Simulation summary

Task: estimate the r²SCAN result for PtRhMg4La2 (Amm2).
Answer: states at the Fermi level per eV per atom of its element (La 5d) 1.02, states at the Fermi level per eV per atom of its element (La 4f) 0.11, states at the Fermi level per eV per atom of its element (Rh 4d) 0.34 and states at the Fermi level per eV per atom of its element (Pt 5d) 0.14

Q: What does r²SCAN give for La3RhSi3 (C2/m)?
A: The electrons per atom (filled shells, Si 3p) is 2.8 and the band centre from the Fermi level (filled shells, Si 3p) is -2.62 eV.

Q: What does r²SCAN give for Sc3TlCs2F12 (R-3m)?
A: The formation energy is -3.75 eV/atom.

Task: estimate the r²SCAN result for SnIn10S14 (Pm).
Answer: formation energy -0.71 eV/atom

Task: estimate the r²SCAN+rVV10 result for AuMgKSe2 (Cmme).
Answer: electron mass (along c) 0.31 m_e, electron mass (along b) 0.34 m_e and electron mass (along a) 0.49 m_e

Q: What does r²SCAN give for MoYGe (Pnma)?
A: The interband ε2 (3 eV) is 15 and the interband ε2 (5 eV) is 8.8.

Task: estimate the r²SCAN+rVV10 result for NpRb2O2Cl4 (C2/m).
Answer: electron density of states mass 9.6 m_e, effective density of conduction states at 300 K 7.4e+20 per cm³, distance to the next conduction band of its spin 0.02 eV, distance to the conduction bottom of the other spin 0.47 eV, hole density of states mass 26 m_e and effective density of valence states at 300 K 3.3e+21 per cm³

Task: estimate the r²SCAN+rVV10 result for Cr2Cs5S6 (P1).
Answer: magnetisation 0.053 T